crystal, space group, case, method, remark, result
Fe1 N1 Sc3, No. 221, -, WC, -, density of states within about 0.2 eV of the Fermi level 1.153 states/eV per atom; spin polarisation near the Fermi level -31.13 %; largest spin moment on one atom 2.389 μB
Au1 Hf1 Zn1, No. 187, -, MS0, -, density of states within about 0.2 eV of the Fermi level 0.540 states/eV per atom; mean Fermi velocity 5.896 10⁵ m/s
Ni2Si, Fm-3m, -, HSE06 hybrid DFT, -, density of states within about 0.2 eV of the Fermi level 0.535 states/eV per atom; mean Fermi velocity 5.070 10⁵ m/s
D1a WNi₄, -, +2.4% strain applied along the [110] axis, MS-PBEl, -, density of states within about 0.2 eV of the Fermi level 0.896 states/eV per atom
Cs2NaCdF6, Fm-3m, at 4 GPa, DFT-LDA, "doubtful: the average over energy may be far from the value at the Fermi level itself, and can even change the other way", density of states within about 0.2 eV of the Fermi level 0.819 states/eV per atom
Ca1 Cu2 Ge2 Sc1, No. 164, -, DFT (PBEsol), -, density of states within about 0.2 eV of the Fermi level 0.398 states/eV per atom; shear modulus (Hill average) 52.46 GPa; Young's modulus (Hill average) 129.0 GPa; elastic constant C11 196.4 GPa; elastic constant C12 49.37 GPa; elastic constant C13 40.04 GPa
Co2ZrGe2, I4/mmm, "+1.6% biaxial strain in the (110) plane, other dimensions held", DFT-LDA, -, "density of states within about 0.2 eV of the Fermi level 0.630 states/eV per atom; energy relative to the unstrained cell 9.594 meV/atom; mean in-plane stress, positive in tension 6.626 GPa"
Mo1 Ti2, No. 123, -, HSE06 hybrid DFT, -, density of states within about 0.2 eV of the Fermi level 1.169 states/eV per atom